compound	space group	system	functional	remark	change in rigid work of separation per Ca atom relative to the pure crystal [eV]	maximum traction under rigid separation [GPa]	relative shift of the maximum traction from the pure-crystal value [%]
Ru	P63/mmc	cleavage through a sheet of Ca on Ru sites in the (0001) plane, 3.95 Ca per nm² or 1 per 4 primitive cells of the plane, neutral cell, cut between atomic planes 2.13 Å apart	r2SCAN	not checked against measurements	-1.53	31.7	-20.0